crystal & symmetry & theory & result \\
\hline
Rb4Np3PuO12 & #69 & r2SCAN & energy above the ground-state hull 49 meV atom⁻¹; cohesive energy (E_coh) 5.61 eV atom⁻¹; crystallographic density Dx 7.65 g/cm³; ΔHf (incl. SOC) -2.973 eV atom⁻¹ \\
CaMn3O6 & #14 & r2SCAN+U & electron effective mass for density of states calculations 10 m₀; effective DOS Nc (T = 300 K) 8.4e+20 cm^-3; energy of the next same-spin conduction band above the lowest conduction band 0.00 eV; hole eff. mass 21 m₀; mdh* 7.6 m₀; effective density of states for holes at T = 300 K 5.3e+20 cm^-3 \\
Y2Sc3Sn4 & #14 & r2SCAN & heat of formation -0.85 eV atom⁻¹ \\
Ti2InB2 & #65 & r2SCAN & imaginary part of the interband dielectric function at 0.5 eV 24; imaginary part of the interband dielectric function at 0.75 eV 26; imaginary part of the interband dielectric function at 1 eV 28; imaginary part of the interband dielectric function at 1.25 eV 26; imaginary part of the interband dielectric function at 1.5 eV 22; imaginary part of the interband dielectric function at 2 eV 18 \\
Ag2CdSnSeS3 & #8 & r2SCAN+rVV10 shifted to the HSE06 gap & refractive index n along [010] at λ = 589 nm 2.63; RI at 589 nm (vibration direction 8° from a) 2.69; refractive index (589 nm, nearly ⊥ ab plane) 2.92 \\
Li2CaSiSe4 & I-42m & r2SCAN & E(VB) − E(VB−1) 0.37 eV \\
NpOsPN & #129 & r2SCAN & mean atoms-in-molecules (AIM) charge on Np 2.06 e; mean atoms-in-molecules (AIM) charge on Os -0.24 e; mean atoms-in-molecules (AIM) charge on P -0.35 e; mean atoms-in-molecules (AIM) charge on N -1.46 e \\
Cr5Ir6Ga & Immm & r2SCAN & first-neighbor distance r(Cr–Ir) 2.56 Å; first-neighbor distance r(Ir–Ga) 2.58 Å \\
MoMnGaC & #187 & r2SCAN & average interband ε₂ between 800 and 2500 nm 39 \\
YAuZn3 & #63 & r2SCAN & calculated energy band gap 0.00 eV \\
TaNbNiPd & #99 & r2SCAN & Ta 5d PDOS at EF (states/eV/Ta atom) 0.51; Nb 4d PDOS at EF (states/eV/Nb atom) 0.73; Ni 3d PDOS at EF (states/eV/Ni atom) 0.25; Pd 4d PDOS at EF (states/eV/Pd atom) 0.16 \\
La4Fe & #43 & r2SCAN & volume 34.5 Å³ per atom \\